{"compound": "hexagonal InGaTe2", "space_group": "#187", "system": "neutral V(In), 32 atoms per supercell", "method": "PBE+D3(BJ)", "average outward relaxation of the first-neighbor shell around the defect [Å]": -0.622, "displacement d_max of the most displaced host atom [Å]": 0.992}
{"compound": "tetragonal WReO6", "space_group": "#123", "system": "neutral H(i), 32 atoms per supercell", "method": "GGA-PBEsol", "displacement d_max of the most displaced host atom [Å]": 0.147}